First-principles data

| Formula | Symmetry | Theory | Result |
|---|---|---|---|
| Ba₃SiS | Pm3̄m, No. 221 | r²SCAN+rVV10 | magnetic moment 0.0 μ_B/atom |
| CaHF | P42/mmc | r²SCAN+rVV10 | ρ 2.53 g/cm³; signed distance to the hull of all other phases (positive above) 21 meV/atom; cohesion energy 4.28 eV per atom |
| Pa2CN | P4/mmm | DFT-PBEsol | resistivity of a square wire of width 8 nm at room temperature 19.4 uOhm cm |
| SeBr₂Cl₂ | I4̄2m, No. 121 | r²SCAN+rVV10 | volume per atom 30 Å³ per atom |